According to HSE06, the chlorine–gallium complex (Cl_O–Ga_Zr) in monoclinic O2Zr (charge +1, spin 1/2, on the O site with 3 Zr at a mean 2.09 Å, about C1 symmetry, nucleus: O with 3 Zr at 2.10 to 2.18 Å and 1 O at 2.26 Å, 2.26 Å from the atom with the most spin) (remark: this charge is never the stable one) has an isotropic ¹⁷O HFCC of -51.5 MHz, an anisotropic part b of the ¹⁷O hyperfine interaction (A∥ = a_iso + 2b) of -50.5 MHz, a ¹⁷O C_Q of -4.50 MHz, an asymmetry parameter η of 0.26, a Voronoi spin population of the atom of 0.308 electrons and a site-projected net spin of s character (PAW sphere) of 0.008 electrons.
At the HSE06 level, palladium replacing hafnium in monoclinic HfO2 (space group P21/c) (charge +2, spin 1, about C1 symmetry, nucleus: O with 3 Hf at 2.03 to 2.19 Å, 2.7 Å from the atom with the most spin) shows an isotropic ¹⁷O HFCC of -6.20 MHz, an anisotropic part b of the ¹⁷O hyperfine interaction (A∥ = a_iso + 2b) of -5.54 MHz, a ¹⁷O C_Q of -1.54 MHz, an asymmetry parameter η of 0.88, a Voronoi spin population of the atom of 0.066 electrons and a site-projected net spin of s character (PAW sphere) of 0.002 electrons.
At the PBEsol on HSE06 geometries level, the indium–nitrogen complex (In_Zn–N_O) in OZn (charge +1, spin 1/2, about C1 symmetry, nucleus: O with 4 Zn at 1.97 to 1.99 Å, 3.12 Å from the atom with the most spin) shows an isotropic ¹⁷O HFCC of -7.58 MHz, an anisotropic part b of the ¹⁷O hyperfine interaction (A∥ = a_iso + 2b) of -9.17 MHz, a ¹⁷O C_Q of -0.63 MHz and a Voronoi spin population of the atom of 0.056 electrons.
At the PBEsol on HSE06 geometries level, F on O's site next to F on O's site in alpha-quartz GeO2 (space group P3121) (charge +1, spin 1/2, about C1 symmetry, nucleus: O with 2 Ge at 1.74 to 1.76 Å, 3.07 Å from the atom with the most spin) (remark: this charge is never the stable one) shows an isotropic ¹⁷O HFCC of -16.2 MHz, an anisotropic part b of the ¹⁷O hyperfine interaction (A∥ = a_iso + 2b) of -3.21 MHz, a ¹⁷O C_Q of -7.14 MHz and a Voronoi spin population of the atom of 0.030 electrons.
According to HSE06, the iron–lithium complex (Fe_Ga–Li_Ga) in monoclinic Ga2O3 (charge 0, spin 5/2, on the Ga site with 4 O at a mean 1.84 Å and the Ga site with 6 O at a mean 2.00 Å, about C1 symmetry, nucleus: O with 2 Ga at 1.85 to 1.97 Å and 1 Fe at 1.93 Å, 1.93 Å from the atom with the most spin) has an isotropic ¹⁷O HFCC of -10.4 MHz, an anisotropic part b of the ¹⁷O hyperfine interaction (A∥ = a_iso + 2b) of -1.08 MHz, a ¹⁷O C_Q of 5.51 MHz, an asymmetry parameter η of 0.40, a Voronoi spin population of the atom of 0.075 electrons and a site-projected net spin of s character (PAW sphere) of 0.006 electrons.
According to PBEsol on HSE06 geometries, Te on O's site in bixbyite In2O3 (space group Ia-3) (charge +1, spin 1/2, about C1 symmetry, nucleus: O with 3 In at 2.18 to 2.22 Å and 1 Te at 2.25 Å, 2.25 Å from the atom with the most spin) (remark: this charge is never the stable one) has an isotropic ¹⁷O HFCC of -115 MHz, an anisotropic part b of the ¹⁷O hyperfine interaction (A∥ = a_iso + 2b) of -30.7 MHz, a ¹⁷O C_Q of -4.42 MHz and a Voronoi spin population of the atom of 0.204 electrons.
According to r²SCAN on HSE06 geometries, chromium replacing titanium in anatase O2Ti (space group I41/amd) (charge -1, spin 3/2, about D2d symmetry, nucleus: O with 2 Ti at 1.90 to 1.91 Å and 1 Cr at 1.98 Å, 1.98 Å from the atom with the most spin, mean of 2 alike) (remark: in a test radical the isotropic part was over 25% off the all-electron value) has an isotropic ¹⁷O HFCC of 0.07 MHz and an anisotropic part b of the ¹⁷O hyperfine interaction (A∥ = a_iso + 2b) of 1.04 MHz.
According to HSE06, manganese replacing hafnium in hafnon (HfO4Si) (charge +2, spin 5/2, about Cs symmetry, nucleus: O with 1 Si at 1.66 Å, 1 Mn at 1.85 Å and 1 Hf at 2.21 Å, 1.85 Å from the atom with the most spin) has an isotropic ¹⁷O HFCC of 1.05 MHz, an anisotropic part b of the ¹⁷O hyperfine interaction (A∥ = a_iso + 2b) of 3.82 MHz, a Voronoi spin population of the atom of -0.055 electrons, a site-projected net spin of s character (PAW sphere) of -0.001 electrons and an atomic p spin population ρ_p (PAW sphere) of -0.059 electrons.
At the DD-PBE0 on HSE06 geometries level, the fluorine–phosphorus complex (F_O–P_Si) in O4SiZr (space group I41/amd) (charge +1, spin 1/2, about Cs symmetry, nucleus: O with 1 P at 1.54 Å and 2 Zr at 2.27 to 2.28 Å, 1.54 Å from the atom with the most spin) (remark: this charge is never the stable one) shows an isotropic ¹⁷O HFCC of -57.9 MHz, an anisotropic part b of the ¹⁷O hyperfine interaction (A∥ = a_iso + 2b) of -15.4 MHz, a ¹⁷O C_Q of -5.27 MHz and a Voronoi spin population of the atom of 0.085 electrons.
According to DD-PBE0 on HSE06 geometries, the carbon–germanium complex (C_O–Ge_Al) in α-Al2O3 (charge +1, spin 1, about C1 symmetry, nucleus: O with 4 Al at 1.86 to 2.04 Å, 2.57 Å from the atom with the most spin) has an isotropic ¹⁷O HFCC of -18.3 MHz, an anisotropic part b of the ¹⁷O hyperfine interaction (A∥ = a_iso + 2b) of -6.14 MHz, a ¹⁷O C_Q of 2.65 MHz and a Voronoi spin population of the atom of 0.072 electrons.
According to HSE06, the tin–sodium complex (Sn_Si–Na_i) in low quartz (O2Si) (charge 0, spin 1/2, about C1 symmetry, nucleus: O with 1 Si at 1.59 Å and 1 Sn at 1.99 Å, 1.99 Å from the atom with the most spin) has an isotropic ¹⁷O HFCC of -99.0 MHz, an anisotropic part b of the ¹⁷O hyperfine interaction (A∥ = a_iso + 2b) of -27.7 MHz, a ¹⁷O C_Q of 4.08 MHz, an asymmetry parameter η of 0.84, a Voronoi spin population of the atom of 0.165 electrons and a site-projected net spin of s character (PAW sphere) of 0.012 electrons.
According to PBEsol on HSE06 geometries, the aluminum–antimony complex (Al_Sn–Sb_Sn) in cassiterite (O2Sn) (charge +1, spin 1/2, about C1 symmetry, nucleus: O with 1 Al at 2.12 Å and 2 Sn at 2.22 Å, with the most spin) has an isotropic ¹⁷O HFCC of -18.1 MHz, an anisotropic part b of the ¹⁷O hyperfine interaction (A∥ = a_iso + 2b) of -68.8 MHz, a ¹⁷O C_Q of -3.41 MHz and a Voronoi spin population of the atom of 0.482 electrons.
At the PBEsol on HSE06 geometries level, chromium replacing titanium in tetragonal O3SrTi (space group I4/mcm) (charge +1, spin 1/2, about C1 symmetry, nucleus: O with 1 Ti at 1.83 Å, 1 Cr at 2.11 Å and 3 Sr at 2.67 to 2.78 Å, 2.11 Å from the atom with the most spin) (remark: some of the distortion may be the host's own) shows an isotropic ¹⁷O HFCC of -0.78 MHz, an anisotropic part b of the ¹⁷O hyperfine interaction (A∥ = a_iso + 2b) of -1.63 MHz, a ¹⁷O C_Q of -1.42 MHz and a Voronoi spin population of the atom of 0.010 electrons.
According to PBEsol on HSE06 geometries, N on O's site next to Sc on Hf's site in HfZrO4 (space group Pc) (polar orthorhombic phase, Hf and Zr in alternate (001) planes, charge +1, spin 1/2, on the O site with 2 Hf and 1 Zr at a mean 2.11 Å, about C1 symmetry, nucleus: O with 2 Hf at 2.12 to 2.29 Å and 2 Zr at 2.16 to 2.19 Å, 2.52 Å from the atom with the most spin) has an isotropic ¹⁷O HFCC of -5.36 MHz, an anisotropic part b of the ¹⁷O hyperfine interaction (A∥ = a_iso + 2b) of -3.25 MHz, a ¹⁷O C_Q of -1.44 MHz and a Voronoi spin population of the atom of 0.018 electrons.
According to DD-PBE0 on HSE06 geometries, the lithium–scandium complex (Li_Mg–Sc_Mg) in MgO (charge +1, spin 1/2, about Cs symmetry, nucleus: O with 5 Mg at 2.06 to 2.11 Å and 1 Li at 2.07 Å, 2.99 Å from the atom with the most spin, mean of 2 alike) (remark: HSE06, which gave the structure, may spread the hole too far) has an isotropic ¹⁷O HFCC of -4.91 MHz, an anisotropic part b of the ¹⁷O hyperfine interaction (A∥ = a_iso + 2b) of -7.20 MHz, a ¹⁷O C_Q of -0.92 MHz and a Voronoi spin population of the atom of 0.041 electrons.
According to DD-PBE0 on HSE06 geometries, Fe on Y's site in cubic Y2O3 (space group Ia-3) (charge +1, spin 2, on the Y site with 6 O at a mean 2.28 Å, about Ci symmetry, nucleus: O with 1 Fe at 1.94 Å and 3 Y at 2.37 to 2.43 Å, 1.94 Å from the atom with the most spin, mean of 2 alike) has an isotropic ¹⁷O HFCC of -4.33 MHz, an anisotropic part b of the ¹⁷O hyperfine interaction (A∥ = a_iso + 2b) of 3.88 MHz, a ¹⁷O C_Q of -5.80 MHz and a Voronoi spin population of the atom of -0.009 electrons.